Calculated properties

LDA predicts that the (111) surface of Cs2TeCl6 (Fm-3m) (17.4 Å film) has a conduction band minimum below the vacuum level of 3.86 eV.
PBE gives a (11-20)-oriented surface of ordered InP0.5Sb0.5 (#156) (film 6.7 angstroms in thickness) a conduction band minimum below the vacuum level of 4.27 eV.
LDA predicts that a (010)-oriented surface of Al2AsN (#8) (film 8.9 angstroms in thickness) has a conduction band minimum below the vacuum level of 4.05 eV.
HSE06@PBE predicts that the (11-20) surface of Cd2SSe (R3m) (4.2 Å film) has a conduction band minimum below the vacuum level of 3.55 eV.
PBEsol predicts that a (110)-oriented surface of TiSnSe4 (#74) (film 10.4 angstroms in thickness) has a conduction band minimum below the vacuum level of 5.27 eV.
LDA predicts that a (010) film of MgZn2O3 (approximately 15 Å thick, {110} in cubic notation, with cadmium replacing the outermost zinc) has a conduction band minimum below the vacuum level of 4.97 eV.
HSE06@PBE gives a (10-10)-oriented surface of Al6SbAs5 (#157) (film 18.3 angstroms in thickness) a conduction band minimum below the vacuum level of 3.58 eV.
rev-vdW-DF2 predicts that a sheet of BN (#187) (2-layer) (remark: doubtful: differences from other cells or methods may come from unequal k-meshes, smearings or other settings) has a conduction band minimum below the vacuum level of 1.71 eV. As measured, BN (cubic, F-43m) has an electron affinity of -0.3 eV.